First-principles data

When an O atom (bonded to 2 In and 2 Zn; 3.22 Å from the defect) at interstitial H (charge +1; as a hydroxyl; nearest metals In at 2.6 Å, In at 2.7 Å, In at 2.8 Å, In at 2.9 Å and Ga at 3.1 Å) in amorphous InGaZnO_x (In/Ga/Zn molar ratio 4/2/3) is calculated with LAK on r2SCAN geometries (remark: such values missed their lab check; a learned potential made the glass), the ¹⁷O quadrupole coupling C_Q (eQV_zz/h) is 1.49 MHz.
We ran RPBE on r2SCAN+rVV10 geometries on an orthorhombic (Pca2_1) ZrO2(111) ferroelectric capacitor with Ru(0001) electrodes at zero bias (6 cation planes thick, hcp Ru strained to fit the film, abrupt single-domain model, polarization counted from cubic fluorite, with 1/2 O removed and 1/2 N added for each outermost cation at its top interface, at the bottom electrode) (remark: the same calculation in r2SCAN+rVV10 missed its lab check; includes any change in the interface's bonding) and found that its change in electron Schottky barrier height on polarization reversal (P away from minus toward the electrode) is -0.24 eV.
We ran PBEsol on r2SCAN geometries on the point defect Cr_Si in rhodium silicide (RhSi) (Pnma) (remark: not checked against measurements) and found that its solution energy of Cr relative to bulk Cr and bulk Si is 3.33 eV.
When a Si_Ga-Ca_Ga pair in beta-gallium(III) oxide (C2/m) (charge +1, spin 1/2, on the Ga site with 4 O at a mean 1.84 Å and the Ga site with 6 O at a mean 2.00 Å, about C1 symmetry, nucleus: O with 3 Ga at 1.84 to 1.96 Å, 2.84 Å from the atom with the most spin) is calculated with r2SCAN on HSE06 geometries (remark: in a test radical the isotropic part was over 25% off the all-electron value), the Fermi contact hyperfine coupling a_iso of ¹⁷O is -14.2 MHz and the uniaxial hyperfine constant b of the oxygen-17 nucleus (A∥ = a + 2b) is -13.0 MHz.
When the point defect S_Si in 4H-silicon carbide (4H polytype, charge -1, spin 1/2, on the quasi-cubic site of Si, about Cs symmetry, nucleus: C with 1 S at 1.87 Å and 3 Si at 1.88 Å, 3.27 Å from the atom with the most spin) is calculated with HSE06 (remark: rough, as it's sensitive to the k-mesh), the ¹³C Fermi contact term a is 59.9 MHz and the anisotropic ¹³C HFC A_aniso (A∥ = A_iso + 2A_aniso) is 12.6 MHz.
We ran r2SCAN on an In atom (bonded to 6 O at 2.13 to 2.42 Å) in amorphous In-Zn oxide (In:Zn = 5:1) (defect-free, quenched sample 6) (remark: such values missed their lab check, which had only other elements; a learned potential made the glass) and found that its ¹¹⁵In quadrupolar coupling constant C_Q is 235 MHz and its asymmetry parameter η of the electric field gradient tensor is 0.16.
We ran rev-vdW-DF2 on SiH3N(CH3)2* dissociation to N(CH3)2* and SiH3* on the Si-terminated CoSi2(111) surface at a precoverage of 9.0 Cl nm⁻² (lateral cell area: 1.12 nm²) (remark: this method missed its lab check on clean surfaces' barriers; the surface itself rearranges; the layer rearranges into a higher form than its reference, and a lower one may exist; may include a further rebuilding of the surface; a lower path may have been missed; no saddle, and the path may rise further) and found that its E_a along the proposed path (from the adsorbed reactant) is 2.73 eV and its barrier along the proposed path, relative to the gas-phase reactant is 2.32 eV.
We ran RPBE//r2SCAN+rVV10 on the removal of one surface atom as W(g) on (2×1) O/W(110) surface (1/2 ML O in 3-fold hollows) with an additional 3.5 adsorbed Cl per nm² (A = 1.13 nm² per surface cell) (remark: not checked against measurements; an upper bound) and found that its removal energy at the easiest site found, with any ligands taken from the surface is 8.51 eV.